PBEsol run on TaAuGa2 [P4/mmm] finished: lowest optical phonon at the zone centre (negative if imaginary) = 61.93 cm⁻¹
SevenNet-l3i5 (machine-learned potential) run on RbCuGaF6 [P312] finished: lowest optical phonon at the zone centre (negative if imaginary) = -132.1 cm⁻¹